Q: What does r²SCAN+rVV10 give for a HoMg₂S₃(10-12) slab (P-3m1)?
A: The γ_surf is 0.74 J/m^2.

Q: What does r²SCAN+rVV10 give for a BeCd₂ZnAs₈(001) slab (C222) (remark: may be polar)?
A: The γ_surf is 0.99 J/m^2.

Task: estimate the r2SCAN meta-GGA result for a NbW₃(100) slab (Pm-3n).
Answer: γ_surf 3.08 J/m^2

Task: estimate the r2SCAN meta-GGA result for the (010) surface of Sr3PbO4 (Fmm2).
Answer: γ_surf 0.51 J/m^2

Task: estimate the r²SCAN+rVV10 result for the (20-1) surface of K2AuAsS4 (P21/m).
Answer: γ_surf 0.29 J/m^2

Q: What does r2SCAN meta-GGA give for the (10-10) surface of BaHfS3 (P63/mmc)?
A: The γ_surf is 0.56 J/m^2.

Q: What does r2SCAN meta-GGA give for an YTcRu(001) slab (Cmcm)?
A: The γ_surf is 1.90 J/m^2.

Q: What does r2SCAN meta-GGA give for the (210) surface of InRhTeO6 (P42nm) (remark: may be polar)?
A: The γ_surf is 1.34 J/m^2.

Q: What does r2SCAN meta-GGA give for a ZnAl₃As₃S(120) slab (Pmn2₁)?
A: The γ_surf is 0.55 J/m^2.

Q: What does r2SCAN meta-GGA give for a HgSnAs₂(211) slab (I-42d)?
A: The γ_surf is 0.45 J/m^2.

Task: estimate the r2SCAN meta-GGA result for a Mg₅Ag₂Sb₄(102) slab (I-42m).
Answer: γ_surf 0.50 J/m^2

Task: estimate the r2SCAN meta-GGA result for the (501) surface of CuBe3BS5 (C2221).
Answer: γ_surf 0.65 J/m^2

Q: What does r2SCAN meta-GGA give for a Sr₃Mg₆Si₅(10-12) slab (P6₃/m) (remark: may be polar)?
A: The γ_surf is 0.86 J/m^2.

Task: estimate the r²SCAN+rVV10 result for an Y₈CoAl₇W₈O₄₈(010) slab (P1) (NM calculation) (remark: may be polar).
Answer: γ_surf 1.79 J/m^2

Q: What does r²SCAN+rVV10 give for a CdTe₃(100) slab (Im-3m)?
A: The γ_surf is 0.43 J/m^2.

Task: estimate the r2SCAN meta-GGA result for an Y₆Al₂CH(221) slab (Fm-3m).
Answer: γ_surf 1.10 J/m^2